Calculated properties

ωB97M-V//PBE0-D3(BJ) run on gas-phase reaction CH2CHCCH → CH2CCCH + H finished: molar reaction enthalpy at 298 K = 417.7 kJ/mol
ωB97M-V//PBE0-D3(BJ) run on the gas-phase reaction Al(nBu)Cl2 → AlHCl2 + C4H8, C4H8: 1-butene (remark: not checked against measurements) finished: enthalpy change of the reaction at 298 K = 130.0 kJ/mol, Gibbs energy change on reaction at 298 K and 1 bar = 80 kJ/mol, Gibbs energy change on reaction at 500 K and 1 bar = 44 kJ/mol, Gibbs energy change on reaction at 700 K and 1 bar = 7 kJ/mol
CCSD(T)//ωB97X-D3(BJ) run on the gas-phase oxidative addition MoCl4 + N2H4 → Mo(NH2)2Cl4 (remark: the same calculation in ωB97M-V missed its lab check on transition metals' reaction enthalpies; the path may end in a higher isomer of the product) finished: ΔH of reaction at 298 K = -110.9 kJ/mol
r2SCAN-D4//ωB97X-D3(BJ) run on gas-phase reaction HN(CH3)2 + SiF(OSiH3)3 → HF + Si(OSiH3)3(N(CH3)2), second reactant: a molecular model of a fluoride; surface modeled: silica (remark: not checked against measurements) finished: ΔH of reaction at 298 K = 82.9 kJ/mol
ωB97M(2)//PBE0-D3(BJ) run on the gas-phase reaction AlH2(MeCp) → AlH2 + MeCp (remark: not checked against measurements) finished: molar reaction enthalpy at 298 K = 341.2 kJ/mol
ωB97M(2)//PBE0-D3(BJ) run on gas-phase reaction Be(OEt)2 → BeH(OEt) + MeCHO (remark: not checked against measurements) finished: enthalpy change of the reaction at 298 K = 192.3 kJ/mol
r2SCAN-D4//ωB97X-D3(BJ) run on the gas-phase reaction Si(CH3)3(OCH3) + Si(OH)(NH2)3 → Si(CH3)3(OSi(NH2)3) + CH3OH, second reactant: a molecular model of a silanol on nitride; surface modeled: silicon nitride (remark: not checked against measurements) finished: ΔH of reaction at 298 K = -18.7 kJ/mol
PBE0-D3(BJ)//ωB97X-D3(BJ) run on gas-phase abstraction WH2Cp2 + NH2 → WHCp2 + NH3 (remark: the same calculation in ωB97M-V missed its lab check on transition metals' reaction enthalpies; strong spin-orbit coupling is left out) finished: ΔH of reaction at 298 K = -138.6 kJ/mol
ωB97M(2)//PBE0-D3(BJ) run on gas-phase reaction AlH(CH3)Cl → AlHCl + CH3 (remark: not checked against measurements) finished: molar reaction enthalpy at 298 K = 351.9 kJ/mol
rev-vdW-DF2//PBE0-D3(BJ) run on the gas-phase reaction Al(CH3CH(CH2)CH3)Br2 → Al(CH3CH(CH2)CH3)Br + Br (remark: not checked against measurements) finished: molar reaction enthalpy at 298 K = 404.0 kJ/mol
CCSD(T)//PBE0-D3(BJ) run on gas-phase reaction SnH3(vinyl) → SnH4 + C2H2 (remark: not checked against measurements) finished: enthalpy change of the reaction at 298 K = 149.4 kJ/mol
r2SCAN-D4//PBE0-D3(BJ) run on gas-phase reaction IrF6 + SiH4 → IrHF5 + SiH3F (remark: not checked against measurements) finished: enthalpy change of the reaction at 298 K = -112.2 kJ/mol
PBE0-D3(BJ)//ωB97X-D3(BJ) run on the gas-phase silylation Ta((CH3)3CN)(N(CH3)2)3 + SiH4 → Ta((CH3)3CN)(N(CH3)2)2(SiH3) + HN(CH3)2 (remark: not checked against measurements) finished: ΔH of reaction at 298 K = 67.2 kJ/mol
PBE0-D3(BJ) run on gas-phase reaction P(OtBu)3 + NH3 → P(NH2)(OtBu)2 + tBuOH (remark: not checked against measurements) finished: enthalpy change of the reaction at 298 K = 29.4 kJ/mol, ΔS of reaction at T = 298 K and p = 1 bar = 40 J/(mol K)
ωB97M(2)//PBE0-D3(BJ) run on the gas-phase reaction BBr3 + NH3 → BBr2(NH2) + HBr (remark: not checked against measurements) finished: enthalpy change of the reaction at 298 K = -65.6 kJ/mol
CCSD(T)//ωB97X-D3(BJ) run on the gas-phase abstraction SiH4 + O → SiH3 + OH finished: ΔH of reaction at 298 K = -41.3 kJ/mol
PBE0-D3(BJ)//ωB97X-D3(BJ) run on gas-phase reaction Al(CH3CH(CH3)O)(CH3)2 + B(OH)(OSiH3)2 → Al(OB(OSiH3)2)(CH3CH(CH3)O)(CH3) + CH4, second reactant: a molecular model of boron's hydroxyl; surface modeled: silica (remark: not checked against measurements; the new group bends back onto the metal, which a surface may not allow) finished: ΔH of reaction at 298 K = -165.9 kJ/mol
PW6B95-D3(BJ)//ωB97X-D3(BJ) run on gas-phase addition of SiH4 to VOCl3 to form V(SiH3)(OH)Cl3 (remark: not checked against measurements; a species has a lower, rearranged form) finished: ΔH of reaction at 298 K = 72.6 kJ/mol
r2SCAN-D4//ωB97X-D3(BJ) (ωB97X-V for some structures) run on gas-phase oxidative addition MoCp(CO)(NO) + HCl → MoHCpCl(CO)(NO) (remark: the same calculation in ωB97M-V missed its lab check on transition metals' reaction enthalpies) finished: ΔH of reaction at 298 K = -170.5 kJ/mol
CCSD(T)//PBE0-D3(BJ) run on gas-phase reaction GeMe3(OEt) → GeMe3(OH) + C2H4 (remark: not checked against measurements) finished: enthalpy change of the reaction at 298 K = 53.4 kJ/mol
ωB97M-V//PBE0-D3(BJ) run on gas-phase reaction cyclo[C(CHCH2)CHCHCHCHCH] → cyclo[C(CCH)CHCHCHCHCH] + H2 (remark: not checked against measurements) finished: molar reaction enthalpy at 298 K = 177.4 kJ/mol
rev-vdW-DF2//PBE0-D3(BJ) run on the gas-phase reaction PtF4 → PtF3 + F (remark: not checked against measurements; spin-orbit coupling is treated only roughly) finished: molar reaction enthalpy at 298 K = 358.7 kJ/mol
PW6B95-D3(BJ)//ωB97X-D3(BJ) run on gas-phase ligand exchange Ir(acac)(CO)2 + AlCl3 → IrCl(CO)2 + Al(acac)Cl2, acac: acetylacetonate (remark: not checked against measurements) finished: ΔH of reaction at 298 K = -55.3 kJ/mol
ωB97M-V//ωB97X-D3(BJ) run on gas-phase reaction WCl5 + Si(OH)(OSiH3)3 → W(OSi(OSiH3)3)Cl4 + HCl, second reactant: a molecular model of a lone silanol; surface modeled: silica (remark: not checked against measurements; strong spin-orbit coupling is left out) finished: ΔH of reaction at 298 K = -58.5 kJ/mol, Gibbs free energy change for the reaction at 100 °C and 1 bar = -37.0 kJ/mol, Gibbs free energy change for the reaction at 200 °C and 1 bar = -31.2 kJ/mol, Gibbs free energy change for the reaction at 300 °C and 1 bar = -25.6 kJ/mol, Gibbs free energy change for the reaction at 400 °C and 1 bar = -20.0 kJ/mol